First-principles data

Compound; Space group; Case; Functional; Remark; Result; lab value
ordered In0.2Ga0.4Al0.4As; I-4m2; under uniaxial strain of +3% in the [110] direction; PBEsol; without LO-TO splitting; highest optical phonon frequency at Γ 366 cm-1; -
Fr2Ga2Bi2O; C2/m; -; BEEF-vdW; -; formation energy -0.64 eV per atom; -
D1a MoNi4; -; -1.5% equibiaxial strain in (001); r2SCAN; -; "unit cell dimension a 5.586 Å; cell parameter along the c axis 3.588 Å; density 9.809 g/cm³; ⟨dNN⟩ 2.484 Å; minimum distance from Mo to its nearest neighbors 2.501 Å; largest Mo–ligand distance in the first coordination shell 2.521 Å"; unstrained MoNi4 (β, tetragonal, I4/m): a = 5.683, c = 3.592 Å
Ca2FeH6 (calcium iron hydride); Fm-3m; -; PBEsol; -; calculated min. direct gap 1.348 eV; -